First-principles data

| compound | space group | case | theory | remark | result |
|---|---|---|---|---|---|
| ion-pair process e⁻ + FeCl2(CO)4 → [FeCl2(CO)3]⁻ + [CO]⁺ + e⁻ (gas phase) | - | - | B2GP-PLYP-D3(BJ)//ωB97X-D3(BJ) | not checked against measurements; spin-contaminated | thermochemical threshold energy at 0 K 12.08 eV |
| cleavage of the PH(SH)–H bond in gas-phase PH2(SH) | - | - | PBE0-D3(BJ)//ωB97X-D3(BJ) | not checked against measurements | bond dissociation energy at 0 K 3.05 eV |
| amorphous In-Ga-Zn-O (In:Ga:Zn = 2:2:1) | - | O atom (bonded to 1 In, 1 Ga and 2 Zn at 1.80 to 2.31 Å), melt-quench model no. 8, without defects | r²SCAN with semicore states | such values missed their lab check; a learned potential made the glass | quadrupole coupling C_Q of ¹⁷O -3.41 MHz |
| m-ZrO2(-111) hydroxylated with 4.5 bridging OH nm⁻² | - | reaction O-[C4H12NSi]* + Zr(NMe2)4 → O-Zr(NMe2)3* + [C4H12NSi]NMe2* (Zr(NMe2)4 = tetrakis(dimethylamido)zirconium) at a full inhibitor layer of bis(dimethylamino)dimethylsilane (bound by SiMe2(NMe2)2 + H* → SiC4H12N* + C2H7N; 2.3 per nm²), less one molecule per cell,, surface cell area 1.33 nm², p = 10 Pa | transition-state theory on ωB97M-V//r²SCAN+rVV10 | not checked against measurements; an unconfirmed saddle; other bonds change too; the product can fall back, so it assumes a further step that takes 1 s; with estimated vibrations | log10 of the net rate per site in s⁻¹, ignoring competing reactions (150 °C) -35.8; log10 of the net rate per site in s⁻¹, ignoring competing reactions (250 °C) -26.6; log10 of the net rate per site in s⁻¹, ignoring competing reactions (350 °C) -23.7 |
| oxygen-deficient antipolar Pbca ZrO2 with cation fractions of 12.5% Y and 6.25% Si compensated by vacancies at 3.12% of the oxygen positions | - | zero pressure, one Zr26Y4Si2O62 SQS | r²SCAN+rVV10 | - | effective coordination number of Y 6.9; mean bond length of Y 2.306 Å; effective coordination number of Zr 6.4; mean bond length of Zr 2.134 Å; effective coordination number of Si 4.4; mean bond length of Si 1.695 Å |
| (2×1)-reconstructed Si(100) carrying one H on every dimer atom | - | etch step (*Si)SiCl3 + Cl(g) → *Si• + SiCl4(g) (Cl• breaking the last Si-Si back bond; once the site has reacted with 2 HCl), 1.18 nm² surface cell | RPBE//r²SCAN+rVV10 | r2SCAN+rVV10 missed its lab check on barriers; a barrierless path may exist; its electronic state is in doubt; semilocal DFT tends to lower or remove radicals' barriers; the saddle covers only a later part of the step | activation barrier (from the start of the path) 0.00 eV; overall barrier (largest rise from any state to a later one, desorption included) 0.00 eV |
| single gas-phase pair of neutral Si and Sb atoms | - | lowest-energy electronic solution found, head-on encounter, energy as E_CM | scalar-relativistic ωB97M-V | not checked against measurements | distance of closest approach (at 1 eV) 1.815 Å; distance of closest approach (at 3 eV) 1.733 Å; distance of closest approach (at 10 eV) 1.566 Å; distance of closest approach (at 30 eV) 1.333 Å; distance of closest approach (at 100 eV) 1.036 Å; distance of closest approach (at 300 eV) 0.796 Å |
| O_i in the interfacial region of Si4O5N2 on Si(001) | - | 5.0 Å into the amorphous Si4O5N2 from interface 2, bonded to 1 N + 1 Si at charge 0, bonded to 2 Si at charge -2, Fermi level at the VBM of Si, against O2 molecules | hybrid DFT (HSE06) | one site in one model; not converged with the cell's size; its depth differs with its charge; not checked against measurements | formation energy (charge -1) 0.70 eV |
| bare Rh(111) | - | Cl atom (in ClIn; bonded to In) of reacted InCl3 (split into ClIn (on Rh) and 2 × Cl (on Rh)), coverage 1.01 per nm² | PBEsol ΔSCF on r²SCAN+rVV10 geometries | not checked against measurements; other products may be lower; a charge-transfer final state, so the main line may lie higher | core-level Cl 2p3/2 binding-energy shift (relative to Cl bonded to In in gaseous InCl3, after adding the adsorbate-free surface's work function) -2.67 eV |
| RhCp(CO)2 adsorbed on Al/Rh-terminated RhAl(110) | - | - | RPBE//rev-vdW-DF2 | the same calculation in rev-vdW-DF2 missed its lab check | adsorption energy (negative if bound) -1.05 eV; formation energy (against Rh(s), CH4(g), H2O(g) and H2(g)) 9.54 eV |
| wurtzite ZnO alloyed with Mg at 33.3% of the cation sites | - | (0001) film, 0% epitaxial strain, one Zn32Mg16O48 SQS supercell | DFT (LDA) | the same calculation in r2SCAN+rVV10 missed its lab check | optical permittivity perpendicular to c 4.00; optical permittivity along c 4.09 |
| single gas-phase pair of neutral Sc and Pb atoms | - | different orbitals for different spins, lowest state found | scalar-relativistic PBE0 | unlike r2SCAN's | net number of unpaired spins (0.45 Å apart) 1; net number of unpaired spins (2.4 Å apart) 3; net number of unpaired spins (2.6 Å apart) 3 |
| tetragonal (P42/nmc) ZrO2 with In on 6.25% of the cation sites and Ta on 6.25% of the cation sites | - | stress-free, one quasi-random Zr28In2Ta2O64 cell | r²SCAN+rVV10 | - | effective coordination number of O 3.2; mean bond length of O 2.137 Å |
| amorphous indium zinc oxide with an atomic In:Zn ratio of 1:1 | - | O atom (neighbours Zn at 1.93 Å (which has 4 O), In at 2.19 Å (4 O), In at 2.31 Å (6 O), In at 2.36 Å (7 O); 3.24 Å from the defect) at interstitial H (charge -1; as H on metal; nearest metals In at 1.8 Å, Zn at 2.3 Å, Zn at 2.7 Å, Zn at 2.9 Å and Zn at 3.0 Å) | HSE06 ΔSCF on r²SCAN geometries | not checked against measurements; a learned potential made the glass; usually not the lowest form at this charge; includes a lasting rearrangement of the glass; without the cell's charged background, about 0.2 eV higher per unit of positive charge | core-level O 1s binding-energy shift (relative to its element's mean in the defect-free film) -0.54 eV |
| pristine GaAs(110) | - | C atom (bonded to 3 H and C; one of 2 alike) of intact adsorbed acetylacetone (enol), θ = 0.74 nm⁻² | r²SCAN ΔSCF on r²SCAN+rVV10 geometries | not checked against measurements | core-level C 1s binding-energy shift (relative to C bonded to 3 H and C in gaseous Hacac, 1.49 Å from its heavy neighbour) -0.77 eV; initial-state part of the C 1s shift (relative to C bonded to 3 H and C in gaseous Hacac, 1.49 Å from its heavy neighbour) 0.93 eV; final-state (screening) part of the C 1s shift (relative to C bonded to 3 H and C in gaseous Hacac, 1.49 Å from its heavy neighbour) -1.70 eV |
| bcc W(110) / L12 Al3Sc(111) junction | - | stacking listed from the bottom, 12:3 coincidence supercell, up to 2.6% strain, close-packed rows aligned | DFT (PBEsol) | the same calculation in r2SCAN missed its lab check; an idealized interface | work of adhesion (between the lower W and the upper Al3Sc) 4.17 J/m² |
| NiSi(010) (clean surface, Pnma indexing, b = shortest axis) | - | C atom (in C2H6Al; bonded to 3 H and Al) of reacted AlMe3 (split into C2H6Al (on Ni and Si) and CH3 (on Si)), θ = 0.89 nm⁻² | RPBE ΔSCF on r²SCAN+rVV10 geometries | not checked against measurements; the thin slab distorts; the surface is metastable, as it has a lower form; other products may be lower | core-level C 1s binding-energy shift (relative to C bonded to 3 H and Al in gaseous AlMe3, after adding the adsorbate-free surface's work function) -1.55 eV |
| amorphous HfO2 layer between W(110) electrodes | - | - | DFT (r2SCAN) | one small model of the interface | number of Bader electrons gained by the electrode per interface area -1.79 per nm² |
| zinc blende Si0.5Ge0.5 | F-43m | Cu_Si defect, atomically ordered alloy, global-minimum geometry for each charge state q | DFT (r2SCAN) | the spin is unsure; not checked against measurements | lowest principal value of the elastic dipole (positive if it expands the crystal) (charge 0) -3.4 eV; middle principal value of the elastic dipole (positive if it expands the crystal) (charge 0) -0.4 eV; highest principal value of the elastic dipole (positive if it expands the crystal) (charge 0) 1.6 eV |
| gaseous NbH4⁻ | - | triplet, anion of: niobium tetrahydride | B2GP-PLYP-D3(BJ)//ωB97X-D3(BJ) | the singlet is spin-contaminated, so the true gap is probably about twice this | electronic energy of the singlet relative to the triplet 0.38 eV |
| the reaction Al(N(CH3)2)3* + TiBr4* → Al(N(CH3)2)3Br* + TiBr3* on Al-terminated γ-TiAl(110) | - | - | optB88-vdW//rev-vdW-DF2 | the same calculation in rev-vdW-DF2 missed its lab check; the program warned about an electronic state | activation barrier from the separately adsorbed reactants 0.86 eV |
| the gas-phase ion-pair formation e⁻ + RuO(OH)2 → RuO(OH)⁺ + OH⁻ + e⁻ | - | - | ωB97M-V//ωB97X-D3(BJ) | not checked against measurements; a ground state's spin is unsure | thermochemical threshold energy at 0 K 9.95 eV |
| Σ3 (111) symmetric tilt grain boundary about the [1-10] axis in CsCl-type NiAl, with Cu substituting for Ni | - | with 1.76 solute atoms per square nanometre | LAK + Landauer transport | the same calculation in r2SCAN missed its lab check on pure metals' clean boundaries; may not be converged | specific resistance added to the clean boundary's 0.012 fΩ m²; specific resistance 0.730 fΩ m²; mean electron reflection probability 44.0 %; Landauer conductance per area 0.6035 ×10¹⁵ S/m² |
| Zn at the coincidence interface of Ru(0001) with bcc Ta(110) | - | one solute atom per 0.76 nm², matched at 6:5 surface cells, rotated by 19.5°, Ta strained by 0.2% and -1.8% | RPBE | the same calculation in r2SCAN missed its lab check; an idealized interface, with no sites tried inside the Ta; the conductor would break within itself first | Rice-Wang change in the work of separation per solute atom (negative if embrittling) (solute on the Ta fracture surface) -0.63 eV |